third intermediate in the aqueous cleavage of the Si-N bond of Si(NH2)F2-N(SiH3)2 (a cluster model of silicon nitride) by two HF, 3 further explicit waters, etchant at 1 mol/L, its parts already together, associative path; at this point: adduct by B3LYP-D4/C-PCM -> Si–N distance to the leaving group 1.945 angstrom
aqueous cleavage of the Si-H bond of Si(OSiH3)2(SiH3)-H (a cluster model of silicon's native oxide) by acid hydrolysis with H3O⁺, 3 further explicit waters, etchant at 1 mol/L, direct path with no adduct by LC-ωPBE-D3(BJ)/SMD//B3LYP-D4 (remark: this method missed its lab check; probably too high, as the hydronium must stay beside the bond) -> ΔG‡ at 25 °C (maximum rise in G from the reactants or any prior minimum) 121.9 kJ mol⁻¹, log10 of the pseudo-first-order Eyring rate constant per bond in s⁻¹ at 25 °C and 1 mol/L etchant -8.6
MgZn₃Se₄ (P-43m), Ir(Zn), an ordered alloy by r2SCAN with HSE06 band edges (remark: such peaks were too low in GaN) -> luminescence band maximum for radiative capture of an electron by the defect with charge +1 1.36 eV
amorphous In-Ga oxide (In:Ga = 1:2), 11 non-hydroxyl O atoms (those within 4 Å of the defect) at interstitial H (charge -1; as a hydroxyl; nearest metals Ga at 2.5 Å, Ga at 2.6 Å, In at 2.8 Å, In at 3.0 Å and In at 3.1 Å) by r²SCAN (remark: not checked against measurements; a learned potential made the glass; metals trap two of the electrons, and in HSE06 such forms are almost never as stable as charge +1; includes a lasting rearrangement of the glass; without the cell's charged background, about 0.2 eV higher per unit of positive charge) -> site-averaged initial-state O 1s CLBE shift relative to the same sites without the defect -0.08 eV
wurtzite zinc oxide (P6₃mc), Cu(Zn)–Sn(Zn) pair, charge +2, spin 1/2, about C1 symmetry, nucleus: O with 4 Zn at 1.96 to 1.98 Å, 4.88 Å from the atom with the most spin by DD-PBE0 on HSE06 geometries -> isotropic ¹⁷O hyperfine constant A_iso -1.54 MHz, anisotropic ¹⁷O hyperfine coupling constant b (A∥ = a + 2b) -0.70 MHz, CQ(¹⁷O) -0.26 MHz, integrated spin magnetization in the atom's Voronoi volume 0.004 electrons
sphalerite zinc selenide, Ir(Zn) by DD-RSH-CAM -> zero-phonon line for electron capture in charge state +1 2.30 eV, Franck–Condon shift for electron capture at charge +1 0.33 eV, mean phonon energy ħω for electron capture at q = +1 26 meV, lower bound on the electron–phonon coupling strength (Huang–Rhys S) for electron capture at defect charge +1 12.8, classical electron capture barrier ΔEb (initial charge +1) 2.91 eV, luminescence band maximum for radiative capture of an electron by the defect with charge +1 1.97 eV
N-decorated V_O near the interface between amorphous HfO₂ and monolayer WS₂, 1.1 Å into the amorphous HfO2 from interface 1 by HSE06+D3(BJ) (remark: one site in one model; not checked against measurements) -> N binding energy at fixed charge state q = +1 (free-atom reference, positive = bound) 4.97 eV
InGaZnO₄ quenched into the amorphous state at 3 K ps⁻¹, O atom (bonded to 1 In and 3 Zn; 2.54 Å from the defect) at an O vacancy holding two H (charge 0; as two H on metals; the missing O was bonded to 2 In and 2 Zn; nearest metals In at 2.0 Å, Zn at 2.0 Å, Zn at 2.2 Å, In at 2.7 Å and Ga at 3.3 Å) by r²SCAN (remark: not checked against measurements; a learned potential made the glass; with the core hole its sign may differ) -> initial-state O 1s core-level binding energy shift relative to the O average in the defect-free film -0.03 eV, initial-state O 1s core-level shift (CLS) from the same atom's binding energy in the pristine structure 0.31 eV